Calculated properties

PtGe(001) [Pnma]/Nb3Sn(100) [Pm-3n] was studied in r²SCAN+rVV10, where its work of separation equals 3.39 J/m², its shortest distance across equals 2.57 Å and its contact potential equals 1.11 eV.

a BaTi0.25Ge0.75O3/LaScO3 heterostructure, (001) orientation, at the in-plane lattice constant of BaTi0.25Ge0.75O3 was studied in a dielectric-dependent hybrid + spin-orbit coupling, where its hole barrier from the first layer into the second equals -0.180 eV, its theoretical first layer's gap equals 3.231 eV and its theoretical second layer's gap equals 6.212 eV.

Within r²SCAN+rVV10 with HSE06 band edges, P21/m TiS3(001) on F-43m AlSb(110) is found to have a valence offset (film less substrate) of -0.02 eV and a conduction offset (film less substrate) of -0.49 eV.

BP(100) [F-43m] covered by ScAl3(100) [Pm-3m] was studied in r²SCAN+rVV10 with HSE06 band edges (remark: this method failed a lab check: a barrier's change between two metals on one substrate), where its electron barrier equals 1.27 eV and its hole barrier equals 0.68 eV.

BeTe(110) [F-43m]/CuInSe2(110) [I-42d] was studied in r²SCAN+rVV10, where its work of separation equals 1.14 J/m², its shortest distance across equals 2.21 Å and its interface dipole equals -0.01 eV.

Within r²SCAN+rVV10 with HSE06 band edges, TiO2(101) [P42/mnm] covered by V3S(101) [I-42m] (remark: this method failed a lab check: a barrier's change between two metals on one substrate) is found to have an electron barrier of 0.48 eV and a hole barrier of 2.89 eV.

an InAsP (31.25% P)/InAlAs (87.5% In) heterostructure, (001) orientation, at the in-plane lattice constant of InAs0.6875P0.3125 was studied in HSE06 + spin-orbit coupling, where its electron barrier from the first layer into the second equals 0.023 eV, its hole barrier from the first layer into the second equals -0.057 eV, its theoretical first layer's gap equals 0.605 eV and its theoretical second layer's gap equals 0.570 eV.

Within r²SCAN+rVV10 with HSE06 band edges, Fd-3m MgRh2O4(100) on I-42d AgAlSe2(101) is found to have a valence offset (film less substrate) of -0.56 eV and a conduction offset (film less substrate) of 0.24 eV.

Within r²SCAN with HSE06 band edges, β-Ga2O3(100) contacted by TiGe2 (remark: this method failed its lab check) is found to have an electron barrier of 0.39 eV and a hole barrier of 3.80 eV.

SrF2(111) [Fm-3m] with a CdAs2O6(10-10) [P-31m] overlayer was studied in r²SCAN+rVV10 with HSE06 band edges, where its valence offset (film less substrate) equals 0.28 eV and its conduction offset (film less substrate) equals -4.57 eV.

R-3m BaNiF6(11-20) on Pn-3m Ag2O(100) was studied in r²SCAN+rVV10 with HSE06 band edges, where its valence offset (film less substrate) equals -3.09 eV and its conduction offset (film less substrate) equals -0.14 eV.

P-4m2 AlInAs2(100) [zincblende (110)] on P-4m2 InGaP2(100) [zincblende (110)] was studied in HSE06 (remark: not checked against measurements), where its valence offset (film less substrate) equals 0.31 eV and its conduction offset (film less substrate) equals -0.07 eV.

La2O3(01-11) [P-3m1] with a LuNbO4(010) [C2/c] overlayer was studied in r²SCAN+rVV10 with HSE06 band edges, where its valence offset (film less substrate) equals -1.15 eV and its conduction offset (film less substrate) equals -1.22 eV.

Within r²SCAN, W3Sc on amorphous SiO2 (remark: a learned potential made the glass) is found to have an effective work function of 3.495 eV, a work function of the parted electrode of 2.983 eV and a unrelaxed work of separation of 2.606 J/m².

Ga2Se3(010) [Cc]/SiC(110) [F-43m] was studied in r²SCAN+rVV10, where its work of separation equals 1.33 J/m², its shortest distance across equals 1.98 Å and its interface dipole equals -0.84 eV.

Within r²SCAN+rVV10 with HSE06 band edges, CsICl2(01-12) [R-3m] with a Si(110) [Fd-3m] overlayer is found to have a valence offset (film less substrate) of -0.03 eV and a conduction offset (film less substrate) of -2.12 eV.